Simulation summary

formula; system; method; remark; ΔE_diss(0 K) [eV]
gas-phase dissociation Se(SiMe3)Cl → Se(SiMe3) + Cl; -; CCSD(T)//ωB97X-D3(BJ); not checked against measurements; 2.59
the gas-phase dissociation GaF3(py) → GaF2(py) + F; py: pyridine; ωB97M-V//ωB97X-D3(BJ); not checked against measurements; 5.63
the gas-phase dissociation MoSF → MoS + F; -; CCSD(T)//ωB97X-D3(BJ); "not checked against measurements; some of this molecule's thresholds have a large triples correction"; 5.71
gas-phase dissociation Rh(CNMe) → Rh + CNMe; CNMe: methyl isocyanide; CCSD(T)//ωB97X-D3(BJ); "not checked against measurements; some of this molecule's thresholds have a large triples correction; a ground state's spin is unsure; an atom's spin-orbit lowering may be too small"; 2.15
the gas-phase dissociation Zr(NCO)4 → Zr(NCO)3 + NCO; -; B2GP-PLYP-D3(BJ)//ωB97X-D3(BJ); not checked against measurements; 5.33
gas-phase dissociation SnCp → Sn + Cp; -; r2SCAN-D4//ωB97X-D3(BJ); "not checked against measurements; an atom's spin-orbit lowering may be too small"; 2.35
BF2I → BF2 + I (gas phase); -; r2SCAN-D4//ωB97X-D3(BJ); not checked against measurements; 3.44
gas-phase dissociation Au(PMe3) → Au + PMe3; -; r2SCAN-D4//ωB97X-D3(BJ); not checked against measurements; 1.74
gas-phase dissociation Al(tBu)3 → Al(tBu)2 + tBu; -; r2SCAN-D4//ωB97X-D3(BJ); not checked against measurements; 2.43
gas-phase dissociation GaMeF → GaF + CH3; -; B2GP-PLYP-D3(BJ)//ωB97X-D3(BJ); not checked against measurements; 0.70
gas-phase dissociation GeMe3(O2CH) → GeMe2(O2CH) + CH3; -; ωB97M-V//ωB97X-D3(BJ); not checked against measurements; 3.49
bond scission in a free BCl(PH3) molecule to form BCl and PH3; -; ωB97M-V//ωB97X-D3(BJ); "not checked against measurements; a ground state's spin is unsure; the neutral has a lower form"; 0.01